Calculated properties

* Br/Si(001)-(2×1), Br-covered everywhere but the reaction site, reaction AsH3(g) → AsH2* + H* (dissociative adsorption) at the two atoms of one dimer (bare Si and bare Si), lateral cell area of 2.36 nm²: HSE06-D3(BJ)//r2SCAN+rVV10 with a ωB97M-V cluster correction (remark: r2SCAN+rVV10 missed its lab check on barriers) activation energy from the adsorbed state 0.80 eV, transition state energy with respect to the isolated reactants -0.47 eV, activation energy for the back reaction 2.25 eV
* α-cristobalite SiO2(101) at a single-silanol coverage of 4.9 groups/nm², etch step (*O)3SiBr + HF(g) + H2O(g) → (*O)3SiF + HBr(g) + H2O(g) (HF replacing Br, with H2O as the proton's relay), 1.63 nm² slab model: r2SCAN+rVV10 (remark: this method missed its lab check on barriers; a higher saddle may lie on the way; a lower path may exist; the saddle covers only part of the step) activation energy from the adsorbed state 1.26 eV, barrier height relative to the separated reactants -0.14 eV, reverse energy barrier ΔE‡ relative to an intermediate 1.40 eV